Computed values

Compound, Symmetry, Case, Method, Remark, Result, expt.
Ga3AlAs4, Amm2, "Si substituting for As (next to 1 Al and 3 Ga), 12.5% Si", RPBE, -, computed max. energy gap near E_F 0.567 eV; computed gap between the highest occupied and lowest unoccupied levels 0.000 eV, "Ga0.75Al0.25As (alloy, F-43m): band gap 1.81 eV (film, 300 K, direct, reflectivity)"
Zn3GeO4, R3m, "neutral Ge vacancy, 32-atom cell", LDA, -, computed max. energy gap near E_F 0.243 eV; computed gap between the highest occupied and lowest unoccupied levels 0.243 eV, -
orthorhombic BTO, -, "Ni_Ti, 25% Ni-doped", HSE06, doubtful, computed max. energy gap near E_F 1.729 eV, undoped BaTiO3 (P4mm): band gap 3.25 eV
GeSi7, Pm, -, GFN1-xTB (tight binding), -, computed max. energy gap near E_F 0.326 eV; computed gap between the highest occupied and lowest unoccupied levels 0.326 eV, -
Bi2Sb2Te5Se, P1, "neutral Bi vacancy (next to 2 Se and 4 Te), 30-atom cell", r2SCAN, -, computed max. energy gap near E_F 0.720 eV; computed gap between the highest occupied and lowest unoccupied levels 0.000 eV, -
HfZr3O8, Pmm2, "neutral O vacancy (site 2 of 6), 24-atom cell", PBEsol, -, computed max. energy gap near E_F 2.540 eV; computed gap between the highest occupied and lowest unoccupied levels 0.958 eV, -
PbSb2O6-type calcium metaantimonate, P-31m, "As_Sb, 1 of 16 replaced", r²SCAN+D3(BJ), -, computed max. energy gap near E_F 3.648 eV; computed gap between the highest occupied and lowest unoccupied levels 3.648 eV, "undoped CaSb2O6 (layered structure, P-31m): band gap 3.6 eV"
HfTi3O8, Cm, -, HSE03, -, computed max. energy gap near E_F 3.586 eV; computed gap between the highest occupied and lowest unoccupied levels 3.586 eV, -